CaFe2ScN3 [P4_2/mmc]
functional: r²SCAN
volume: 13 Å³/atom

Pt2Se [P2_1/m]
functional: r²SCAN+rVV10
remark: the magnetic order is undecided
net spin moment: 0.1 μ_B/atom